The reaction Ge2H6(g) → GeH3* + GeH3* (dissociative adsorption) at the two atoms of one dimer (bare Si and bare Si) on otherwise H-terminated Si(001)-(2×1) (in-plane supercell area 2.36 nm²) was studied in r2SCAN+rVV10, where its Ge–Si bond distance in the final state (FS) for the shorter of the two new bonds equals 2.37 Å and its r(Ge-Si) of the longer of the two newly formed bonds in the final state equals 2.37 Å.
The reaction Ge2H6(g) + H* → GeH3* + GeH4(g) (exchange with a surface group; the molecule's Ge atom gives one of its own H atoms to the leaving group, and takes the surface's) at a surface Si atom on H-terminated Si(001)-(2×1) with one subsurface Ge atom directly below the reaction site (in-plane supercell area 2.36 nm²) was studied in r2SCAN+rVV10, where its product-state bond length of the newly formed Ge–Si bond equals 2.37 Å and its product-state bond length of the newly formed Ge–H bond equals 1.53 Å.
Within r2SCAN+rVV10, the reaction Ge2H6(g) → GeH3* + GeH3* (dissociative adsorption; GeH3 goes to the Si atom and GeH3 to the P atom) at the two atoms of one dimer (bare Si and bare P) on otherwise H-terminated Si(001)-(2×1) (in-plane supercell area 2.36 nm²) is found to have a product-state bond length of the newly formed Ge–Si bond of 2.38 Å and a product-state bond length of the newly formed Ge–P bond of 2.32 Å.